Computed values

Calculations on Cl_O-doped rutile-type GeO₂ (P42/mnm) at 3.12% O-site occupancy (2.2×10^21 cm^-3) (periodic dopants in the neutral charge state, lattice vectors of the r2SCAN-relaxed undoped host, spin-orbit effects omitted) with r²SCAN (remark: not checked against measurements) yield a Fermi level above the conduction band edge (undoped host with as many electrons in rigid bands) of 1.567 eV and a density of states at the Fermi level (undoped host with as many electrons in rigid bands) of 3e+21 per eV per cm³. Calculations on the reaction HfCl3* + F* → Hf vacancy + HfFCl3(g) at a top Hf atom (originally bonded to 6 F; already out on the surface, 6.3 Å from its lattice site) on F-covered monoclinic HfO₂(1̄11), 18.3 F atoms/nm² (reconstructed surface, 1.31 nm² cell) with r2SCAN+rVV10 (remark: not checked against measurements; the surface has many rebuilt forms, and lower ones may exist; the surface is metastable, as it has a lower form) yield a desorption energy of the etch product of 2.43 eV. With HSE06 on r2SCAN geometries, we obtain for an O atom (bonded to 3 Ga at 1.84 to 1.98 Å) in amorphous In-Ga-Zn-O (In:Ga:Zn = 1:4:1) (pristine, quenched model 6) (remark: such values missed their lab check; a learned potential made the glass; the sign means little, as η is near 1) a quadrupole coupling C_Q of ¹⁷O of 3.94 MHz. Calculations on fluorine in an interstitial position (Fᵢ) in stibnite Sb₂S₃ with r2SCAN+rVV10 with HSE06 band edges (remark: a lower state may be missing; an unsure finite-size correction; the guest may have taken a host atom's site) yield a transition level above valence band (+5/+3) of 0.42 eV and a transition level below conduction band (+5/+3) of 1.41 eV. Calculations on cation-codoped polar orthorhombic Hf₀.₅Zr₀.₅O₂ containing Ga (6.25% of cation sites) and P (6.25% of cation sites) (0 GPa, Hf₁₄Zr₁₄Ga₂P₂O₆₄ quasirandom supercell, single configuration, single domain, 1-axis on the long axis, 3-axis on the polarization vector as defined from cubic fluorite) with r2SCAN+rVV10 (remark: not checked against measurements; functionals disagree widely) yield a piezoelectric constant e33 of -0.78 C/m². With r2SCAN with half a core hole, we obtain for an O atom (neighbours Zn at 1.85 Å (which has 3 O), Ga at 1.88 Å (4 O), Zn at 2.00 Å (4 O), Zn at 2.09 Å (4 O)) in amorphous InGaZnO4 of low density (5.24 g/cm³) (defect-free, quenched sample 5, rearranged to a lower form, 1 eV broadening, energy scale calibrated to ZnO's measured peak) (remark: not checked against measurements; a learned potential made the glass) a peak cross-section of the O K-edge absorption (1st of 2 peaks) of 1.25 Mb and a peak cross-section of the O K-edge absorption (2nd of 2 peaks) of 0.56 Mb. Calculations on the band of the antisymmetric Si-C stretch of CH3 bonded to Si (mixed with the rock of CH3 bonded to Si; motion of the slab's own bonds; 2 modes per cell) at the reacting site after the step O-H* + SiMe3Cl → O-SiMe3* + HCl on a-SiO₂ with 4.1 surface OH sites per nm² (simulation cell of 1.5 nm²) with r2SCAN+rVV10 (remark: such values missed their lab check in r2SCAN+rVV10; one small patch, and a learned potential made the glass; the product may have lower forms; less sure, as it couples to atoms that were held) yield a harmonic wavenumber (intensity-weighted mean) of 691 cm-1 and a harmonic wavenumber with D in place of H of 560 cm-1. With rev-vdW-DF2, we obtain for the band of the rock of CH3 bonded to Si (the highest in wavenumber of 3 such; 3 modes per cell) at the reacting site after the step SiMe3(NMe2) → SiMe3* + NMe2* on Ag(111) (clean) (simulation cell of 1.2 nm²) (remark: such values missed their lab check in r2SCAN+rVV10; the product may have lower forms) a harmonic wavenumber (intensity-weighted mean) of 810 cm-1. Calculations on fluorine at the oxygen position next to silicon at the hafnium position (F(O)–Si(Hf)) in HfO₂ (Pca2₁) (charge 0, spin 1/2, on the O site with 3 Hf at a mean 2.10 Å, about C1 symmetry, nucleus: F with 2 Hf at 2.07 to 2.17 Å, part of the defect, 2.63 Å from the atom with the most spin) with HSE (remark: this charge is never the stable one; the electron may be partly the host's own) yield a net spin on the atom (in its Voronoi cell) of 0.040 electrons, a net s spin on the atom (in its PAW sphere) of 0.002 electrons and a net p spin on the atom (in its PAW sphere) of 0.011 electrons. Calculations on cation-codoped polar orthorhombic ZrO₂ containing Sc (6.25% of cation sites) and Mo (3.12% of cation sites) (0 GPa, one Zr₂₉Sc₂MoO₆₄ quasirandom supercell, spatially uniform +P to −P switching, cross-plane oxygen motion through Pbcm) with r2SCAN+rVV10 (remark: not checked against measurements) yield a switching barrier of 127.3 meV per formula unit, an energy of the reversed state relative to the start, with the dopants left in place of 2.0 meV per formula unit and a spontaneous polarization (half the charge switched along c) of 67.5 μC/cm². With r2SCAN+rVV10, we obtain for the reaction B-O + H2S → B-SH + H-O of one molecule with one B-O bond in BPSG dielectric containing three boron and two phosphorus atoms per 14 silicon atoms (represented by Si₂₈B₆P₄O₇₅) (at the TS of one bond taken as typical, 1.35 Å long, attacked B 3-fold coordinated by O, leaving O attached to 1 B and 1 Si at 142° from the bond) (remark: the glass is a bond-switching model) a Bader charge of the attacked B of 2.27 e, a Bader charge of the leaving O of -1.49 e, a Bader charge of the molecule's S of -0.39 e and a Bader charge of the transferred H of 0.49 e. With BEEF-vdW on rev-vdW-DF2 geometries, we obtain for an ordered monolayer of the carboxylic acid C13H26O2 (R-COOH → RCOO* + H*, R = dodecyl, H* on a surface anion) on clean RuO₂(110) surface (Γ = 3.4 molecules nm⁻², 2/cell) (remark: not checked against measurements; r2SCAN+rVV10's magnetism here may be an artefact; without spin, though the layer may be magnetic) a reaction energy per molecule (from the uncoated surface and the gas, negative if favourable) of -2.71 eV. Calculations on an N atom (bonded to 3 Ga at 1.87 to 2.00 Å and 1 Al at 1.94 Å; 3.2 Å from the defect's centre; 1.0 Å into the Al0.25Ga0.75N from the interface at the Ga face (0001) of GaN) at an N vacancy (charge +3; 1.6 Å into the GaN from the interface at the Ga face (0001) of GaN) in a stack of pseudomorphic Al₀.₂₅Ga₀.₇₅N/GaN(0001) with PBEsol ΔSCF on HSE06 geometries (remark: atoms' shifts narrowly missed their lab check; one small model of the interface; the alloy is an ordered stand-in; includes this model's interface dipole) yield a core-level N 1s binding-energy shift (relative to the mean line inside the GaN without the defect) of 1.22 eV, an initial-state part of the N 1s shift (relative to the mean line inside the GaN without the defect) of 1.23 eV and a final-state (screening) part of the N 1s shift (relative to the mean line inside the GaN without the defect) of -0.01 eV. Calculations on an extra Mo atom in amorphous La2O3 (charge +1, mean over cells) with HSE06 on r2SCAN geometries (remark: not checked against measurements; a learned potential made the glass; a saddle is unconfirmed; a lower path may be missing) yield a barrier to migrate 10 Å from its lowest site of 3.03 eV. Calculations on Ge substituting for Ru at the Σ3 (111)[11̄0] symmetric tilt grain boundary in RuAl with the CsCl structure (1 solute atom per 0.62 nm²) with r²SCAN (remark: not checked against measurements; may depend strongly on the coverage; the fracture surfaces are metastable) yield a Rice-Wang change in the work of separation per solute atom (negative if embrittling) (solute at its most stable site on either fracture surface) of -2.19 eV, a change in the work of separation per area (solute at its most stable site on either fracture surface) of -0.57 J/m² and a free-surface segregation energy from a substitutional site in bulk RuAl (negative if bound) (solute at its most stable site on either fracture surface) of -3.12 eV. Calculations on ruthenium at the aluminum position (Ru(Al)) in ordered In₀.₂₅Al₀.₇₅P (P4̄3m) (ordered structure, atoms exchanged with the bulk elements) with r2SCAN with HSE06 band edges (remark: not checked against measurements) yield a formation energy with Fermi level in mid gap of 2.61 eV and a most stable charge with Fermi level in mid gap of 0.00 e. Calculations on an ordered alloy formed by replacing 1 out of every 16 Ge atoms with Mg in Ge (Fd3̄m) (electrically neutral F4̄3m cell of Ge₁₅Mg, tensile test along [111], fully relaxed apart from the imposed strain) with r²SCAN yield a true tensile stress (at 15% tensile strain) of 11.2 GPa, a true tensile stress (at 17.5% tensile strain) of 11.6 GPa and a true tensile stress (at 20% tensile strain) of 11.3 GPa. Calculations on an Al atom (bonded to 4 O at 1.68 to 1.77 Å; 3.4 Å from the defect's centre; 1.5 Å into the amorphous Al2O3 from the interface) at In on Al's site (charge 0; 0.9 Å into the amorphous Al2O3 from the interface) in a stack of amorphous Al2O3 on amorphous InGaZn4O7 with r2SCAN ΔSCF on HSE06 geometries (remark: atoms' shifts narrowly missed their lab check; one small model of the interface; the frozen core made Al's shifts 12% off in test molecules) yield a core-level Al 2p binding-energy shift (relative to the mean line inside the amorphous Al2O3 without the defect) of -1.33 eV. Calculations on a Si dangling bond (backed by three Si, a centre of the Pb family) near the interface of Si₀.₇₅Ge₀.₂₅(110)/SiO₂ interface with Si₀.₇₅Ge₀.₂₅ pseudomorphically strained to Si (0.7 Å into the Si0.75Ge0.25 from interface 2, total charge 0, reaction: Si-H + H2O → Si-OH + H2) with r2SCAN + transition-state theory with a kT/h prefactor (remark: one path at one site in one model; the bonds that change differ from those named; the reactants have a lower arrangement; not checked against measurements) yield a log10 of the zero-point-corrected forward rate per second (at 125 °C) of -1.8 and a log10 of the zero-point-corrected forward rate per second (at 400 °C) of 4.5. Calculations on Sb_Cu at the fcc Cu Σ9 (221)[11̄0] symmetric tilt grain boundary (boundary area 0.39 nm² per antimony atom, laterally clamped tension normal to the boundary at 0 K, bicrystal with 80 sites, least width 5.1 Å, boundary spacing 12 Å, clean bicrystal length as gauge length, tension counted positive) with RPBE yield a normal stress (at 0% strain) of -3.5 GPa, a normal stress (at 3% strain) of 1.4 GPa, a normal stress (at 6% strain) of 4.9 GPa, a normal stress (at 9% strain) of 7.3 GPa, a normal stress (at 12% strain) of 9.2 GPa and a normal stress (at 15% strain) of 10.1 GPa. Calculations on the (100) surface of Ir3Ta (Pm-3m) (L12 structure, 15.6 Å slab, relaxed in the 1×1 cell, cut between atomic planes 1.95 Å apart, with Ir and Ta outermost on one side and Ir on the other) with r²SCAN yield a work function (on the side cut with Ir and Ta outermost) of 5.08 eV and a work function (on the side cut with Ir outermost) of 4.97 eV. Calculations on tungsten–silicon divacancy in WSi₂ (I4/mmm) with r²SCAN (remark: this method missed its lab check on diffusion in compounds; a lower path may exist; uses lower magnetic states in which it wasn't relaxed) yield a migration barrier (in the basal plane) of 4.42 eV, a migration barrier counted from the lowest metastable state on its path (in the basal plane) of 4.05 eV and a migration barrier (along c) of 5.80 eV. Calculations on an O atom (neighbours Zn at 1.93 Å (which has 3 O), Zn at 2.01 Å (4 O), In at 2.18 Å (6 O), In at 2.20 Å (5 O); 2.59 Å from the defect) at an O vacancy (charge +2; the missing O was bonded to 3 In and 1 Zn; nearest metals In at 2.2 Å, Zn at 2.2 Å, In at 2.5 Å, In at 2.5 Å and Zn at 3.2 Å) in a-InZnO (In:Zn = 1:2) (1 eV broadening, energies calibrated against the measured ZnO peak) with LAK with a full core hole on r2SCAN geometries (remark: not checked against measurements; a learned potential made the glass; includes a lasting rearrangement of the glass) yield a peak cross-section of the O K-edge absorption (1st of 2 peaks) of 0.90 Mb and a peak cross-section of the O K-edge absorption (2nd of 2 peaks) of 0.84 Mb. Calculations on hydroxylated SnO₂(rutile)(110), 4.7 nm⁻² terminal / 4.7 nm⁻² bridging OH, with 0.8 nm⁻² OH → Br (cell area 1.29 nm²) with r2SCAN+rVV10 (remark: sensitive to the slab's thickness) yield a mean Bader charge (added Br bonded to 1 Sn) of -0.55 e and a mean Br-Sn bond length (added Br bonded to 1 Sn) of 2.587 Å.